DFT results

wz-AlN with O impurities on 6.25% of anion lattice sites, compensated by vacancies on 2.08% of cation lattice sites, (0001) film at -1% biaxial strain, Al47N45O3 cell / DFT (PBEsol) (remark: the same calculation in r2SCAN+rVV10 missed its lab check) / kt2 (electromechanical coupling): 5.7 %